compound; symmetry; functional; V/N [Å³/atom]
monoclinic Sr4CuAg3Zn2; Cm; DFT-LDA; 24
tetragonal V3W3N4; P4mm; PET-MAD-S 1.6 (machine-learned potential); 10